| Compound | Case | Method | Remark | Shortest distance from the molecule's I to the surface's Al [Å] | Q_Bader(adsorbate) [e] |
|---|---|---|---|---|---|
| a-Al2O3 (7.2 OH/nm²) | iodoethane adsorbed, 1.11 nm² cell | r2SCAN+rVV10 | one patch of a glass that a learned potential made; the slab has a lower form | 3.13 | 0.04 |